## tetragonal Au2Ga2Sn (I4/mmm)
r2SCAN results
ρ_calc: 11.00 g/cc
formation energy ΔE_cp relative to the most competing phases: 117 meV per atom
atomization energy per atom: 3.24 eV/atom
N(E_F): 0.40 per eV per atom

## V2MoO8 (Pmmn)
r2SCAN results
ρ_calc: 3.70 g/cc
formation energy ΔE_cp relative to the most competing phases: 21 meV per atom
atomization energy per atom: 5.73 eV/atom

## rhombohedral rubidium germanium bromide (RbGeBr3) (R3m)
r²SCAN+rVV10 results
ρ_calc: 3.93 g/cc
formation energy ΔE_cp relative to the most competing phases: 20 meV per atom
atomization energy per atom: 3.04 eV/atom

## CaIn4Sn3 (P4/mmm)
PBE results
ρ_calc: 6.46 g/cc
formation energy ΔE_cp relative to the most competing phases: 49 meV per atom
atomization energy per atom: 2.73 eV/atom
N(E_F): 0.54 per eV per atom